Simulation summary

Q: What does r²SCAN give for a neutral O interstitial in Rh3CoAl4 (P4/mmm) (32-atom cell)?
A: The largest shift of a host atom is 0.398 Å.

Task: estimate the EAM (force field) result for the (101) surface of Ta4PtNi (P4/mcc) (7.8 Å film).
Answer: surface energy 2.1 J/m²